Simulation summary

solid Cu(hfac)2(C4H4N2) (C4H4N2 has SMILES c1cncnc1) (molecules joined by long bonds, space group I41cd, 8 formula units per primitive cell) was studied in rev-vdW-DF2, where its D_calc equals 2.000 g/cm³, its lattice constant a equals 18.337 Å and its lattice constant c equals 22.038 Å.
Within rev-vdW-DF2, solid Zn4(C4H10NO)4(Me)4 (C4H10NO has SMILES CCN([O-])CC) (molecular crystal, space group P21/c, 4 formula units per primitive cell) is found to have a D_calc of 1.536 g/cm³ and a lattice constant along the unique axis of 17.209 Å.
Within rev-vdW-DF2, solid Mn(C5H4I)(CO)3 (C5H4I has SMILES Ic1cc[cH-]c1) (molecular crystal, space group P212121, 4 formula units per primitive cell) is found to have a D_calc of 2.367 g/cm³, a lattice constant along the shortest cell axis of 7.278 Å, a second largest of the lattice parameters a, b and c of 10.670 Å, a largest of the lattice parameters a, b and c of 11.920 Å and a lowest Γ-point optical phonon wavenumber of 28 cm⁻¹.
Al-substituted wurtzite ZnO (cation-site fraction 4.17%) with compensating cation vacancies (cation-site fraction 2.08%) (stress-free, one quasi-random Zn45Al2O48 cell) was studied in r²SCAN+rVV10, where its mass density ρ equals 5.607 g/cm³, its effective polar phonon wavenumber perpendicular to c equals 401 cm⁻¹ and its ω_eff,∥ of the polar phonons (∥ c) equals 383 cm⁻¹.
Within DFT (PBEsol), randomly distributed Ni vacancies in trinickel aluminide (space group Pm-3m, #221) (5.8 per 100 lattice sites, or 8% of the Ni sites, begun with parallel moments) is found to have a ρ_calc of 7.35 g/cm³ and a ΔV/V0 vs. the defect-free crystal with equal site count (uncertainty ≥ 0.5 percentage points) of -1.4 %.
Random substitution of tantalum by ruthenium in elemental tantalum (space group Im-3m, #229) (12.0 per 100 lattice sites) was studied in DFT (PBEsol), where its ρ_calc equals 16.8 g/cm³ and its ΔV/V0 vs. the defect-free crystal with equal site count (uncertainty ≥ 0.5 percentage points) equals -3.5 %.
Randomly placed Al atoms on Co sites in CoAl (space group Pm-3m) (6.1 per 100 lattice sites, or 12% of the Co sites, begun with parallel moments) was studied in DFT (PBEsol), where its ρ_calc equals 5.83 g/cm³ and its ΔV/V0 vs. the defect-free crystal with equal site count (uncertainty ≥ 0.5 percentage points) equals 4.1 %.
Within DFT (PBEsol), randomly placed P atoms on Al sites in CuAl2 (space group I4/mcm) (6.2 per 100 lattice sites, or 9% of the Al sites) is found to have a ρ_calc of 4.56 g/cm³ and a ΔV/V0 vs. the defect-free crystal with equal site count (uncertainty ≥ 0.5 percentage points) of -1.0 %.
Within DFT (PBEsol), random substitution of silicon by chlorine in nickel disilicide (space group Fm-3m, #225) (12.1 per 100 lattice sites, or 18% of the Si sites) (remark: the lattice partly rebuilt itself on relaxing; a cell changed shape, which a film might not allow) is found to have a ρ_calc of 4.52 g/cm³ and a ΔV/V0 vs. the defect-free crystal with equal site count (uncertainty ≥ 0.5 percentage points) of 10.2 %.
solid Pb(C11H21Si2)2 (C11H21Si2 has SMILES C[Si](C)(C)c1cc[c-]([Si](C)(C)C)c1) (molecular crystal, space group P21/c, 4 formula units per primitive cell) was studied in rev-vdW-DF2, where its D_calc equals 1.440 g/cm³ and its lattice constant along the unique axis equals 20.998 Å.
Within r²SCAN+rVV10, monoclinic HfO₂ (P21/c) alloyed with La and P at 3.12% and 3.12% of the metal sites, respectively (stress-free, one quasi-random Hf30LaPO64 cell) is found to have a mass density ρ of 9.716 g/cm³ and an effective frequency of the polar phonons of 329 cm⁻¹.
solid Fe(C19H33)(C5H5) (C19H33 has SMILES CCCCCCCCCCCCCCc1ccc[cH-]1) (molecular crystal, space group C2/c, 4 formula units per primitive cell) was studied in rev-vdW-DF2, where its D_calc equals 1.251 g/cm³ and its lattice constant along the unique axis equals 7.663 Å.